Calculated properties

According to rev-vdW-DF2, Mo4S3Te5 (Pm) has an average bond length from Te to its 3 closest atoms of 2.726 Å.